Crystal	Symmetry	System	Functional	Remark	Result
ordered WS0.25Te1.75	P1, No. 1	-	r2SCAN+rVV10	-	unit cell dimension a 3.489 Å; unit-cell edge length b 6.037 Å; unit-cell parameter c 14.56 Å
intermetallic Ba2Mg4GaSn3	C222, No. 21	Cd incorporated on the Mg sublattice (site 2 of 3), 1 in 12	r²SCAN	-	unit cell dimension a 6.809 Å; unit-cell edge length b 6.869 Å; unit-cell parameter c 12.18 Å; average distance from the dopant site to its 4 nearest neighbors 2.958 Å; relative change in volume per atom -0.140 %
intermetallic Ta3Mo	Immm, No. 71	-	r²SCAN	-	unit cell dimension a 3.241 Å; unit-cell edge length b 4.635 Å; unit-cell parameter c 9.246 Å; D_calc 15.27 g cm⁻³; ⟨d_NN⟩ 2.760 Å; min. internuclear distance 2.738 Å
zirconium bismuth arsenide (Zr6Bi2As)	P31m, No. 157	-	r²SCAN	-	unit cell dimension a 7.747 Å; unit-cell parameter c 3.905 Å
F5H4K	I4_1/a, No. 88	Na incorporated on the K sublattice, 1 in 4	HSE	-	unit cell dimension a 6.276 Å; unit-cell parameter c 12.87 Å; average distance from the dopant site to its 8 nearest neighbors 2.537 Å; relative change in volume per atom -5.333 %
lanthanum gold silicide (LaAuSi)	P6_3/mmc, No. 194	-	r²SCAN	-	unit cell dimension a 4.365 Å; unit-cell parameter c 8.516 Å
L12 FePd3	Pm-3m	Re substituting for Pd, 1 in 24	GGA-PBEsol	doubtful	unit cell dimension a 3.823 Å; average distance from the dopant site to its 12 nearest neighbors 2.676 Å; relative change in volume per atom -0.265 %
plutonium nickel silicide (PuNi2Si2)	I4/mmm, No. 139	W incorporated on the Pu sublattice, 1 in 8	GGA-PBEsol	-	unit cell dimension a 3.827 Å; unit-cell parameter c 9.697 Å; average distance from the dopant site to its 16 nearest neighbors 2.972 Å; relative change in volume per atom -2.288 %
potassium sodium iridium hydride (K2NaIrH6)	Fm-3m, No. 225	-	HSE	-	unit cell dimension a 8.048 Å; D_calc 3.815 g cm⁻³; ⟨d_NN⟩ 1.984 Å; min. internuclear distance 1.682 Å
4H-Ag	P6_3/mmc, No. 194	Hf at a substitutional site (site 1 of 2), 1 in 36	r²SCAN	-	unit cell dimension a 2.912 Å; unit-cell parameter c 9.477 Å; average distance from the dopant site to its 12 nearest neighbors 2.913 Å; relative change in volume per atom 0.470 %
CuGe2InO6	R3, No. 146	Al incorporated on the Ge sublattice (site 1 of 2), 1 in 8	r²SCAN	-	unit cell dimension a 5.139 Å; unit-cell parameter c 13.13 Å; average distance from the dopant site to its 6 nearest neighbors 1.938 Å; relative change in volume per atom -1.202 %
SrPtCuAl5	Imm2	-	r²SCAN	-	unit cell dimension a 4.078 Å; unit-cell edge length b 7.292 Å; unit-cell parameter c 9.904 Å; D_calc 5.425 g cm⁻³; ⟨d_NN⟩ 2.542 Å; min. internuclear distance 2.340 Å